Computed values

[r²SCAN] oxygen vacancy near the interface of germanium (001) with GeO2, d = 0.9 Å from interface 2 into a-GeO2, local coordination 2 × Ge (remark: one site in one model; the same calculation in HSE06 missed its lab check): U_eff (q = 0) = 3.43 eV, U_eff (q = -1) = -1.13 eV
[HSE] ordered In0.25Al0.75P (space group P-43m), substitutional tantalum impurity at the aluminum site, chemically ordered alloy: d_NN(Ta–P) at q = +2 = 2.40 Å, Ta off-site displacement, q = +2 = 0.01 Å, d_NN(Ta–P) at q = +1 = 2.42 Å, Ta off-site displacement, q = +1 = 0.01 Å, d_NN(Ta–P) at q = 0 = 2.45 Å, Ta off-site displacement, q = 0 = 0.01 Å
[ωB97M-V/C-PCM//B3LYP-D4] aqueous cleavage of the Si-N bond of SiF3-N(SiH3)2 (a cluster model of silicon nitride) by NH2OH attacking through its O, 1 M etchant, 3 more waters treated explicitly, associative channel (remark: this method missed its lab check; ωB97M-V's Si-N barriers are far below those from measured etch rates): overall free-energy barrier ΔG‡ (25 °C, largest climb from the reactants or any earlier minimum, even an off-pathway one) = 57.8 kJ/mol
[LAK on r²SCAN geometries] amorphous indium-zinc oxide (1:1 In:Zn), O atom (bonded to 2 In and 2 Zn; 3.41 Å from the defect) at an O vacancy holding one H (charge -1; as H on metal; the missing O was bonded to 1 In and 2 Zn; nearest metals Zn at 1.7 Å, Zn at 1.9 Å, In at 2.1 Å, Zn at 3.3 Å and Zn at 3.5 Å) (remark: such values missed their lab check; a learned potential made the glass; it may ionize in a larger cell; metals trap two of the electrons, and in HSE06 such forms are almost never as stable as charge +1): NQCC C_Q for ¹⁷O = -0.99 MHz
[r²SCAN molecular dynamics] GaN (space group P63mc), lattice N atom given an initial recoil energy, 192-atom wurtzite supercell at 0 K, primary knock-on atom bound to 4 Ga, impulse approx. 3° from [000-1] and 3° from aiming at a bonded neighbour, launch line offset 0.1 Å from the Ga atom 1.9 Å ahead (remark: not checked against measurements; the pseudopotentials are a few % off in the closest collision; from the kinematics of one head-on collision with a free atom): E_min of H ions to transfer E_d (any surviving defect) = 283 eV, E_min of He ions to transfer E_d (any surviving defect) = 102 eV, E_min of B ions to transfer E_d (any surviving defect) = 72.0 eV, E_min of F ions to transfer E_d (any surviving defect) = 72.5 eV, E_min of Ar ions to transfer E_d (any surviving defect) = 92.1 eV, E_min of As ions to transfer E_d (any surviving defect) = 133 eV
[PBEsol on HSE06 geometries] baddeleyite-type HfO2, substitutional barium impurity at the hafnium site neighboring a substitutional zirconium impurity at the hafnium site, charge -1, spin 1/2, about C1 symmetry, nucleus: O with 2 Hf at 2.00 to 2.07 Å, 1 O at 2.04 Å and 1 Ba at 2.45 Å, 2.04 Å from the atom with the most spin (remark: this charge is never the stable one): ¹⁷O A_iso = -45.6 MHz, anisotropic ¹⁷O hyperfine coupling constant b (A∥ = a + 2b) = -65.6 MHz, ¹⁷O NQCC = -5.68 MHz, Voronoi spin population of the atom = 0.403 electrons
[HSE06 + one-dimensional multiphonon theory] 4H-SiC, substitutional sulfur impurity at the carbon site neighboring a vacancy on the carbon sublattice, C(h) and C(k) sites, total magnetization 0 μ_B (q = +2) and 1 μ_B (q = +1) (remark: from an extrapolated curve; other routes probably dominate; such values missed their lab check badly, and real capture can be far faster): direct multiphonon electron capture cross-section at room temperature, charge state +2 = 3.7e-18 cm², direct multiphonon electron capture cross-section at 150 K, charge state +2 = 2.1e-18 cm², direct multiphonon electron capture cross-section at 450 K, charge state +2 = 7.9e-18 cm², C_n (300 K, direct multiphonon capture, defect charge q = +2 before capture) = 7.4e-11 cm³/s, local Arrhenius activation energy of the electron-capture cross-section σ_n at about 300 K, trap charge +2 before capture = 0.04 eV
[r²SCAN] Ge (space group Fd-3m), ordered alloy with Sn on 1 of 16 Ge sites, neutral Ge15Sn cell of symmetry R3m, in tension along [111], other stresses relaxed: separation of the neighboring germanium atoms pulled apart most under tensile loading to 12.5% strain = 2.774 Å, separation of the neighboring germanium atoms pulled apart most under tensile loading to 15% strain = 2.849 Å, separation of the neighboring germanium atoms pulled apart most under tensile loading to 17.5% strain = 2.967 Å, separation of the neighboring germanium atoms pulled apart most under tensile loading to 20% strain = 3.098 Å
[harmonic transition-state theory on optB88-vdW//rev-vdW-DF2] Co(CH2CHCH2)(CO)3* dissociation to Co(CO)3* and CH2CHCH2* on the Si-terminated CoSi2(111) surface at a precoverage of 6.1 I nm⁻², surface cell area 1.49 nm² (remark: the same calculation in rev-vdW-DF2 missed its lab check on clean surfaces' barriers; the barrier may be far too high, as the path may not begin at the reactant's lowest pose; the layer rearranges into a higher form than its reference, and a lower one may exist; the search may have missed a lower arrangement of the layer; a lower path may have been missed; may be too fast, as any rise to the separated fragments isn't counted): log₁₀ of the forward rate constant k_f (s⁻¹) at 200 °C = -10.2, log₁₀ of the forward rate constant k_f (s⁻¹) at 300 °C = -6.4, log₁₀ of the forward rate constant k_f (s⁻¹) at 400 °C = -3.8, log10 of the reactive sticking coefficient at 300 °C, neglecting site blocking by the layer = -18.8
[PBEsol on r²SCAN geometries] Nb4N3 (space group I4/mmm), Zn dissolved, chemical potentials bounded by the elemental phases or spontaneous vacancy formation, competing compounds not considered (remark: not checked against measurements; this route is in doubt): equilibrium activation energy for diffusion by the interstitial mechanism, relative to its most stable site (Nb-rich limit) = 4.87 eV, equilibrium activation energy for diffusion by the interstitial mechanism, relative to its most stable site (N-rich limit) = 6.91 eV
[one-shot HSE06 on r²SCAN+rVV10 orbitals and geometries] polar o-phase (Pca21) ZrO2 (011) film with 8 layers of metal ions and vacuum on both sides, polar axis ∥ c, biaxial strain ε = -3%, 1 × (OH⁻ on the +P face, H⁺ on the −P face) added per 36 Å² surface cell (remark: not checked against measurements; the bare film is only metastable; it may have no barrier to the lower form; sensitive to the arrangement of H; only metastable): ΔIP vs. bare film (bulk VBM reference, mean of both surfaces) = -0.37 eV
[r²SCAN ΔSCF on r²SCAN+rVV10 geometries] structurally distorted (100)-oriented cubic TaN with a bare surface, Cl atom (bonded to Al, and to Ta of the surface) of intact adsorbed AlMe2Cl, areal coverage of 0.65 per square nanometer (remark: its lab check passed, but had no case like this; the thin slab distorts; the surface is metastable, as it has a lower form; the slab is probably too thin, so it may be 0.4 eV off): Cl 2p3/2 binding energy (referenced to the Fermi level, calibrated to one measured line) = 200.28 eV
[rev-vdW-DF2] RuCl4 adsorbed on Ru-precovered (22.3 nm⁻²) Al-terminated RuAl(100), surface cell area 1.07 nm² (remark: the surface itself rearranges; the program warned about an electronic state; the layer rearranges into a lower form than its reference; it may split as it lands; the layer has a lower arrangement that the search missed; the layer is metastable): adsorbate net charge from Bader charge analysis = -1.15 e, work-function difference between the surface with and without the adsorbate = 0.00 eV, highest harmonic wavenumber of the adsorbate = 278 cm⁻¹
[r²SCAN] an O vacancy with added 2 H near the interface of amorphous ZrO2 on amorphous SiO2, 0.3 Å into the amorphous ZrO2 from interface 1 (remark: one site in one model; the passivant doesn't stay bonded at the defect; a nearby site is lower; a lower state of another sort isn't counted; an unsure charge correction; the same calculation in HSE06 missed its lab check): (+4/+2) charge transition level above the VBM of amorphous ZrO2 = 1.98 eV
[r²SCAN] Pd at the Σ11 (332)[1-10] symmetric tilt grain boundary in bcc Mo, one solute atom per 0.93 nm² (remark: not checked against measurements): surface segregation energy from a substitutional site in bulk Mo, solute at its most stable site on either fracture surface (negative if bound) = -1.76 eV
[transition-state theory on rev-vdW-DF2//r²SCAN+rVV10] H-covered GaP(001), 2×2 reconstructed, reaction Mg(C5H5)2(g) + H* → MgC5H5* + C5H6(g) (exchange with a surface group; the molecule's C atom bonds to the surface group's H atom, and the rest of the molecule stays on the surface) at a surface P atom, one hydrogen bonded to each dimer, in-plane cell area 1.18 nm² (remark: not checked against measurements; the products lie above the transition state): common logarithm of the rate constant in s⁻¹ for the adsorbed reactant to cross the barrier at 400 °C = 8.7, common logarithm of the rate constant in s⁻¹ for the adsorbed reactant to cross the barrier at 550 °C = 9.5, common logarithm of the rate constant in s⁻¹ for the adsorbed reactant to cross the barrier at 700 °C = 10.0